DFT results

Within DFT-HSE06, the (11-20) surface of GaAlPAs (space group P3m1, No. 156) (slab thickness = 7.8 Å) is found to have a calculated band gap of 2.27 eV.